MnZn2RbCsTe4 [Ima2]
functional: r²SCAN+rVV10
largest atom-resolved magnetic moment: 4.33 μ_B
μ0M: 0.00 T
ferromagnetic stabilization energy relative to the lowest competing magnetic order: -8 meV per magnetic atom

TiMnGeO5 [Pnma]
functional: r²SCAN+U, with HSE06's ε∞
wavenumber of the highest vibrational mode at the Brillouin zone center with TO–LO splitting: 972 1/cm
Δn(0): 0.61

trirutile Ta2ZnO6
functional: r2SCAN
calculated smallest valence-to-conduction band separation at the same k-point: 3.45 eV
lab value: Ta2ZnO6 (Pbcn): band gap 4.36 eV

ZrPbTl3Te4I [P4_1]
functional: HSE06
calculated smallest valence-to-conduction band separation at the same k-point: 1.29 eV
calculated Eg (with SOC): 0.87 eV

ZnGeAs2 [P-4m2], start: HSE06
functional: G₀W₀@HSE06
minimum direct energy gap Eg from HSE06-based G₀W₀: 0.32 eV
minimum direct gap minus fundamental gap (G0W0 on HSE06): 0.00 eV
lab value: ZnGeAs2 (chalcopyrite, I-42d): band gap 1.15 eV (300 K)

Heusler Zn2AuCu
functional: r2SCAN
D_calc: 11.49 g/cc
decomposition energy (negative if stable): 15 meV per atom
crystal binding energy relative to isolated atoms: 2.72 eV atom⁻¹
DOS at the Fermi level: 0.23 per eV per atom

TiCuO3 [P1]
functional: r²SCAN+U
enthalpy of formation: -2.2 eV atom⁻¹

Al2Fe2As2O9 [Pbam]
functional: r²SCAN+U
shear modulus μ: 57 GPa
Young's modulus: 143 GPa

V2TiO6 [P2_1]
functional: r²SCAN+U, with HSE06's ε∞
wavenumber of the highest vibrational mode at the Brillouin zone center with TO–LO splitting: 886 1/cm
highest principal index of refraction: 2.65

InZnSbTe [R3m], temperature: 300
functional: Boltzmann equation in PET-MAD, on a structure that the potential relaxed and DFT didn't
average κL at 300 K (MLIP, BTE): 8.74 W/(m K)
largest principal value of the lattice thermal conductivity tensor at 300 K (machine learning interatomic potential, phonon BTE): 8.80 W/(m K)
Boltzmann-transport lattice thermal conductivity κl along the poorest-conducting direction at 300 K from a machine-learned force field: 8.71 W/(m K)
max-to-min anisotropy ratio of the phonon thermal conductivity at 300 K from BTE calculations with a machine-learned force field: 1.01
mean lattice contribution to the thermal conductivity at 300 K with all elements monoisotopic (Boltzmann equation, machine-learnt potential): 8.85 W/(m K)
mean frequency-normalised phonon linewidth at 300 K from MLIP-based Boltzmann transport: 1.30 %

V2NiO6 [C2/c]
functional: r²SCAN+U
D_calc: 3.61 g/cc
decomposition energy (negative if stable): 1 meV per atom

In2Pt2Sc [P6_3/mmc], element: Sc
functional: r²SCAN, harmonic
r2SCAN-calculated lowest optical vibrational frequency at Γ (minus sign for imaginary modes): 32 1/cm
frequency of the top phonon branch at Γ at the r2SCAN level, ignoring LO-TO splitting: 161 1/cm
minimum r2SCAN phonon frequency at cell-doubling zone-boundary points (negative if imaginary): 19 1/cm
max. imag. phonon freq. (r2SCAN, listed as negative, 0 if none): 0 1/cm
phonon cutoff frequency from r2SCAN: 181 1/cm
average phonon frequency (r2SCAN): 114 1/cm

TaAg3S4 [P-43m]
functional: r2SCAN
V/N: 28 Å³ per atom

CdYLa6 [P4mm]
functional: r2SCAN
enthalpy of formation: -0.1 eV atom⁻¹

WC-type HfS [P-6m2]
functional: r2SCAN
enthalpy of formation: -1.7 eV atom⁻¹

Sn2Mn3S2 [R-3m]
functional: r2SCAN
enthalpy of formation: -0.4 eV atom⁻¹

Ga4Tl2Te9 [P4/m]
functional: r2SCAN
static relative permittivity: 31

TaInN2 [I-42d]
functional: r²SCAN+rVV10
magnetic moment: 0.0 μB/atom

ZrSb4O8 [P-4b2]
functional: r²SCAN+rVV10 with the gap of HSE06, with independent particles
k (film, λ = 193 nm): 1.19
n (film, λ = 193 nm): 2.22

TiZr4Si3 [I4/mcm]
functional: r2SCAN
V/N: 19 Å³ per atom

SnGe2O6 [Pbcn]
functional: TASK
calculated energy difference ΔEg between the smallest direct and fundamental band gaps in TASK: 0.00 eV

VAlO4 [P2/c]
functional: r²SCAN+U
magnetic moment: 0.0 μB/atom

tolovkite (IrSbS) [P2_13]
functional: r²SCAN+rVV10
enthalpy of formation: -0.6 eV atom⁻¹

FeRb2GeO4 [I-4]
functional: r²SCAN+U
D_calc: 4.58 g/cc
decomposition energy (negative if stable): -17 meV per atom